DFT results

compound  symmetry  system  method  remark  result  lab value
CsLiCdO2  P-1  -  HSE06  -  theoretical E_gap 2.91 eV  -
copper mercury tin telluride Cu2HgSnTe4  #42  -  PBEsol  -  unit-cell parameter a 8.764 Å; lattice constant b 8.779 Å; cell length c 12.25 Å; density 6.741 g/cc; mean nearest-neighbor separation 2.616 Å; average nearest-neighbor distance around Hg (CN = 4) 2.821 Å  Cu2HgSnTe4 (tetragonal, I-42m): density = 6.81 g/cm³ (calculated from X-ray cell)
intermetallic CaRhAl5  #123  -  PBEsol+DMFT  -  maximum PM-phase persistent d-shell moment 0.031 Bohr magnetons; largest unscreened (instantaneous) d-shell local moment 1.097 Bohr magnetons  -
tantalum titanium silicide TaTiSi2  -  (11-20) thin film, ~7 Å thick ({110} of the parent cubic lattice), outermost Si replaced by Al  r2SCAN+rVV10  -  theoretical E_gap 0.00 eV  -
intermetallic Ti3MoRu2  #123  (1 1 0) facet, 8.7 Å thin film  PET-OMat-S (machine-learned potential)  -  γ_surf 2.40 J/m^2  -
scandium titanium niobium carbide ScTi2NbC4  #74  -  mBEEF  doubtful: it includes the strain energy of another functional's geometry  enthalpy of formation -0.79 eV per atom  -
Na3SbCo2O6  #12  (0 1 0) facet, 4.5 Å thin film  r2SCAN  doubtful: the run may have ended in a false, metastable or unconverged electronic or spin state  electron affinity χ 3.06 eV  -
Zn4SSe3  Cm  (010) surface, 9.8 Å film  SevenNet-0 (machine-learned potential)  -  γ_surf 0.36 J/m^2  -